First-principles data

r²SCAN gives an O vacancy with added 2 F near the interface of SiO2 on Si0.75Ge0.25(001) strained to Si (0.3 Å into the Si0.75Ge0.25 from interface 1) (remark: one site in one model; includes a wider rearrangement of the stack; not checked against measurements) a binding energy of 2 F relative to free atoms (positive = bound), in charge state 0 before and after of 10.28 eV, an E_bind (positive = bound) referenced to 2 F atoms in vacuum, EF = EV of Si0.75Ge0.25 of 10.28 eV, a binding energy relative to 2 free F atoms (positive if bound), Fermi level at mid-gap of Si0.75Ge0.25 of 10.28 eV and a binding energy vs. 2 free F atoms (bound if > 0), Fermi energy at the conduction-band minimum of Si0.75Ge0.25 of 10.28 eV.
r²SCAN predicts that an O vacancy with added 2 F near the interface of amorphous SiO2 on amorphous InGaZnO4 (0.3 Å into the amorphous SiO2 from interface 1) (remark: one site in one model; a nearby site is lower; a lower state of another sort isn't counted; its depth differs with its charge; not checked against measurements) has an energy required to remove 2 F as free atoms, with EF at the mid-gap of amorphous InGaZnO4 of 8.23 eV and a total detachment energy of 2 F to free atoms, Fermi level at the conduction band edge of amorphous InGaZnO4 of 9.74 eV.
HSE06 gives a complex of one oxygen vacancy and 2 fluorine atoms near the interface of orthorhombic-phase Hf0.5Zr0.5O2(100) on amorphous Al2O3 (z = 0.0 Å into amorphous Al2O3, with z = 0 at interface 1) (remark: one site in one model; includes a wider rearrangement of the stack; not checked against measurements) a binding energy of 2 F relative to free atoms (positive = bound), in charge state +1 before and after of 8.36 eV.